First-principles data

mBEEF predicts that SrHfSb<sub>2</sub> (R-3m) has an E<sub>form</sub> of -0.78 eV per atom.
r2SCAN+D3(BJ) predicts that C<sub>10</sub>H<sub>4</sub>Br<sub>2</sub>N<sub>4</sub>S<sub>4</sub> (P2<sub>1</sub>/c) has an E<sub>form</sub> of 0.12 eV per atom.
PET-OMat-S (machine-learned potential) predicts that Pt<sub>7</sub>Si (Fm-3m) has an E<sub>form</sub> of -0.16 eV per atom.
DFT (r2SCAN) gives Ti4VN4 (I4/m) an E<sub>form</sub> of -1.72 eV per atom.
WC predicts that BaAl2ZrO6 (R32) (remark: doubtful: it includes the strain energy of another functional's geometry) has an E<sub>form</sub> of -3.09 eV per atom.
hybrid DFT (HSE06) predicts that MgSc<sub>2</sub>SnO (P4/mmm) (remark: doubtful: it includes the strain energy of another functional's geometry) has an E<sub>form</sub> of -1.10 eV per atom.
DFT (LDA) gives Y<sub>2</sub>FePt<sub>3</sub>Si<sub>4</sub> (P-4m2) (remark: doubtful: it includes the strain energy of another functional's geometry) an E<sub>form</sub> of -1.07 eV per atom.
hybrid DFT (HSE06) predicts that U<sub>2</sub>PN<sub>2</sub> (P-3m1) (remark: doubtful) has an E<sub>form</sub> of -1.65 eV per atom.
MACE-MPA-0 (machine-learned potential) gives BaMgYTaO6 (F-43m) an E<sub>form</sub> of -3.04 eV per atom.
DFT-PBEsol gives Mg<sub>4</sub>Au<sub>3</sub>Ge (R-3m) an E<sub>form</sub> of -0.48 eV per atom.
hybrid DFT (HSE06) gives Ge9Sn (I-4) an E<sub>form</sub> of 0.02 eV per atom.
PET-OMat-S (machine-learned potential) gives CuHgGe<sub>2</sub>P<sub>3</sub>As (P1) an E<sub>form</sub> of 0.00 eV per atom.
hybrid DFT (HSE06) gives UWN<sub>4</sub> (P4/mmm) an E<sub>form</sub> of -0.42 eV per atom.
rev-vdW-DF2 predicts that WSbBi (C2/m) (remark: doubtful: it relaxed to a cell whose proportions differ from the given one's by over 8%) has an E<sub>form</sub> of 0.21 eV per atom.
DFT (r2SCAN) gives AgIn<sub>4</sub>I<sub>5</sub> (R-3m) an E<sub>form</sub> of -0.56 eV per atom.
rMS-RPBEl gives SnCd<sub>2</sub>HgS<sub>4</sub> (I-42m) an E<sub>form</sub> of -0.29 eV per atom.
DFT-PBEsol gives Ba3ScAlO6 (Cmmm) an E<sub>form</sub> of -3.05 eV per atom.
TPSS predicts that Ca2ZnCuO4 (Cmmm) (remark: doubtful: it includes the strain energy of another functional's geometry) has an E<sub>form</sub> of -1.94 eV per atom.
r2SCAN+SOC gives AlB<sub>2</sub>N<sub>3</sub> (P6<sub>3</sub>/m) (remark: doubtful: it includes the strain energy of another functional's geometry) an E<sub>form</sub> of -1.15 eV per atom.
DFT-PBEsol predicts that MgYAu<sub>2</sub> (P4/mmm) has an E<sub>form</sub> of -0.73 eV per atom.
DFT-PBEsol predicts that TaAu<sub>3</sub> (I4/mmm) has an E<sub>form</sub> of -0.03 eV per atom.
DFT (r2SCAN) gives ordered Na<sub>2</sub>Li<sub>2</sub>Hf<sub>0.5</sub>Ti<sub>0.5</sub>O<sub>4</sub> (P-1) an E<sub>form</sub> of -2.53 eV per atom.
DFT (r2SCAN) predicts that PbSnBi<sub>2</sub> (Fm-3m) has an E<sub>form</sub> of 0.17 eV per atom.
r2SCAN+D3(BJ) predicts that Hf3S3Se2Te (P3m1) has an E<sub>form</sub> of -1.61 eV per atom.
r2SCAN+rVV10 predicts that CO<sub>2</sub> phase I has an E<sub>form</sub> of -1.41 eV per atom.
PET-OMat-S (machine-learned potential) predicts that MgMnRh<sub>2</sub> (R-3m) has an E<sub>form</sub> of -0.32 eV per atom.
SCAN gives WPb<sub>3</sub>S<sub>4</sub>Se<sub>4</sub> (R3m) (remark: doubtful: it includes the strain energy of another functional's geometry) an E<sub>form</sub> of -0.30 eV per atom.
DFT (r2SCAN) predicts that K<sub>3</sub>ScF<sub>6</sub> (I4/m) has an E<sub>form</sub> of -3.56 eV per atom.
SevenNet-0 (machine-learned potential) gives SrCa<sub>2</sub>As<sub>2</sub> (P-3m1) an E<sub>form</sub> of -1.17 eV per atom.
r2SCAN-L predicts that Co<sub>2</sub>Pt<sub>5</sub>Ni<sub>3</sub> (C2/m) (remark: doubtful: it includes the strain energy of another functional's geometry) has an E<sub>form</sub> of -0.07 eV per atom.
DFT (r2SCAN) predicts that LuCo<sub>2</sub>In (Pmma) has an E<sub>form</sub> of -0.30 eV per atom.
MS1 predicts that RbCuF<sub>6</sub> (R-3) has an E<sub>form</sub> of -1.46 eV per atom.